PBEsol gives perovskite SrTiO3:La,N (1 La_Sr + 1 N_O per 4 f.u.) (lowest-energy config. found, stress = 0, SG P1, pseudocubic a ≤ b ≤ c) (remark: the same calculation in PBEsol on the r2SCAN+rVV10 structure missed its lab check) an optical permittivity along a of 6.50, an optical permittivity along b of 6.46 and an optical permittivity along c of 7.42. PBEsol predicts that Al-doped rutile TiO2 with 1 Al replacing Ti and 1 interstitial H per 8 formula units (fully strained (110) epilayer on IrO2, lowest-energy configuration sampled, SG P1, axes as in ideal rutile, a ≤ b) (remark: the same calculation in PBEsol on the r2SCAN+rVV10 structure missed its lab check) has an optical permittivity along a of 6.44, an optical permittivity along b of 6.55 and an optical permittivity along c of 6.76. PBEsol gives a (001) SrO/BaO superlattice in the rock-salt structure (alternating 3 and 1 cation layers, zero stress, space group P4/mmm, pseudocubic axes with a ≤ b) (remark: the same calculation in PBEsol on the r2SCAN+rVV10 structure missed its lab check) an optical permittivity along a of 3.99, an optical permittivity along b of 3.99 and an optical permittivity along c of 3.97. LDA gives a (001) TiO2/SiO2 SL (anatase) (alternating 1 and 1 cation layers, stress-free, space group I-4m2, axes of the ideal anatase cell with a ≤ b) (remark: the same calculation in PBEsol on the r2SCAN+rVV10 structure missed its lab check) an optical permittivity along a of 4.91, an optical permittivity along b of 4.91 and an optical permittivity along c of 5.17.